Calculated properties

1. Zr6CuSi8S4 (space group No. 63): r2SCAN shear modulus 95 GPa, Young's modulus 232 GPa
2. nickel monoboride (space group No. 141): r2SCAN shear modulus 114 GPa, Young's modulus 302 GPa
3. KW5ReAsTe7 (space group No. 1): r2SCAN shear modulus 19 GPa, Young's modulus 50 GPa
4. strontium iron gallium oxide (Sr3FeGaO6) (space group No. 63): r2SCAN+U shear modulus 62 GPa, Young's modulus 159 GPa